Computed values

Crystal & Method & Remark & Result \\
\hline
tetragonal titanium trialuminide (101)/monoclinic SrGa4O7(100) interface & r²SCAN+rVV10 & this method failed a lab check: work of separation & work of interfacial separation 2.82 J m⁻² \\
I-42d AgGaTe2(101) on Cmcm CaSO4(100) & r²SCAN+rVV10 & - & work of interfacial separation 0.189 J m⁻²; minimum distance across the interface d_min 2.58 angstrom; interface dipole potential step ΔV 0.171 eV \\
P63/mmc LaSeF(0001) on Pnma Cd2GeAs4(100) & r²SCAN+rVV10 & - & work of interfacial separation 0.739 J m⁻²; minimum distance across the interface d_min 2.37 angstrom; interface dipole potential step ΔV -0.219 eV \\
Fm-3m Xe(110) on Imma SiB3(010) & r²SCAN+rVV10 & - & work of interfacial separation 0.144 J m⁻²; minimum distance across the interface d_min 3.54 angstrom; interface dipole potential step ΔV -0.329 eV \\